Calculated properties

crystal & symmetry & theory & result \\
\hline
GdCl3·6H2O & P2/c & r²SCAN+rVV10 & 44 component of the elastic stiffness tensor in Voigt notation 7.3 GPa; 55 component of the elastic stiffness tensor in Voigt notation 11.5 GPa; 66 component of the elastic stiffness tensor in Voigt notation 13.3 GPa; 15 component of the elastic stiffness tensor in Voigt notation 3.9 GPa; 25 component of the elastic stiffness tensor in Voigt notation 1.5 GPa; 35 component of the elastic stiffness tensor in Voigt notation -2.1 GPa \\
Al$_2$PdNi$_3$Ti$_2$ & P-4m2 & r2SCAN & optical absorption per unit volume of a small spherical particle in water between 400 and 700 nm 11 μm²/μm³; optical absorption per unit volume of a small spherical particle in water between 700 and 1350 nm 7.4 μm²/μm³ \\
V8Ru & I4/mmm & r2SCAN & V$_{zz}$(Ru) 4.25 ×10²¹ V/m²; η of the EFG at Ru 0.00; magnitude of C$_Q$(Ru) 47.2 MHz; highest nuclear quadrupole resonance frequency of ruthenium 14.2 MHz \\
Rh$_3$MnSr$_2$Ge$_4$ & P-4m2 & r2SCAN & Rh–Ge nearest-neighbor distance 2.49 angstrom; Mn–Ge nearest-neighbor distance 2.53 angstrom; Sr–Ge nearest-neighbor distance 3.29 angstrom \\